Simulation summary

With r²SCAN on HSE06 geometries, we obtain for Sn on Hf's site next to Zr on Hf's site in monoclinic HfO2 in P21/c (charge -1, spin 1/2, about C1 symmetry, nucleus: O with 2 Hf at 2.01 to 2.10 Å and 1 Sn at 2.07 Å, 2.07 Å from the atom with the most spin) (remark: this charge is never the stable one) an eQV_zz/h at the ¹⁷O nucleus of -1.95 MHz and a net spin within the atom's Voronoi cell of 0.060 electrons.